Computed values

According to DFT-HSE06, the (110) surface of Mg2AuAg (space group Fm-3m) (9.2 Å film) has a calculated band gap of 0.00 eV.
According to DFT-r2SCAN, Hf2SiGeO8 (space group I-4m2) has a mean electron mass of 0.59 m_e.
At the DFT-r2SCAN level, P substituting for Sb (6-fold site) in InSb-IV (space group Cmcm) (1 in 12) shows a density of states within about 0.4 eV of the Fermi level of 0.383 states/eV per atom.
At the AM05 level, a Cu-for-Zn substitution (next to 3 Hf, 8 Ni and 3 Zn) in Zn₂Ni₃Hf (space group No. 164) (site fraction 1/12) shows a density of states within about 0.4 eV of the Fermi level of 0.610 states/eV per atom.
According to DFT-PBEsol, Mo₃Nb₂Ta (space group No. 35) has a density of states within about 0.4 eV of the Fermi level of 0.708 states/eV per atom.
At the rev-vdW-DF2 level, Ga₂SiO₅ (space group No. 63) shows a hole mass (harmonic mean over directions) of 1.511 m_e.
At the DFT-PBEsol level, Rh₂TaHf₃ (space group No. 123) shows a volume of 17.7 Å³/atom.
According to DFT-PBEsol, the (112̄0) facet of In₅NP₃As (space group No. 160) (6.1 Å slab) has an ionization energy of 5.07 eV.
At the DFT-PBEsol level, the (001) facet of Bi₄SnSc₅ (space group No. 87) (8.9 Å slab) shows a work function of 4.46 eV.
According to DFT-HSE06, InCu₂ScO₄ (space group No. 12) has a calculated widest gap near the Fermi level of 2.531 eV and a calculated gap between filled and empty levels of 2.531 eV.
At the r2SCAN+SOC level, AgPd₆Pt (space group No. 123) shows a density of states within about 0.4 eV of the Fermi level of 1.368 states/eV per atom.
According to DFT-r2SCAN, a Zr-for-Ti substitution in MoSi2-type PdTi₂ (space group No. 139) (site fraction 1/18) has a lattice constant a of 3.117 Å, a lattice constant c of 9.986 Å, a mean distance from the doped site to its 14 nearest neighbours of 2.985 Å and a change in volume per atom of 1.489 %.
At the HSEsol level, the (001) facet of Ir₄Mn (space group No. 87) (5.7 Å slab) (remark: not the ground state) shows a work function of 5.28 eV.
According to MS0, the (110) facet of MnMoNbTa (space group No. 99) (13.2 Å slab) (remark: doubtful: the cells may be in different spin or electronic states, so their differences needn't come from the stated change) has a density of states within about 0.2 eV of the Fermi level of 0.817 states/eV per atom.
According to MACE-MPA-0 (machine-learned potential), the (100) surface of CsK2OsO4 (space group I-4m2) (12.8 Å film) has a surface energy of 0.33 J/m2.
According to DFT-r2SCAN, AuNi₄ (space group No. 12) has a longitudinal speed of sound in a polycrystal of 4.922 km/s, a transverse speed of sound in a polycrystal of 2.451 km/s and an elastic Debye temperature of 357.4 K.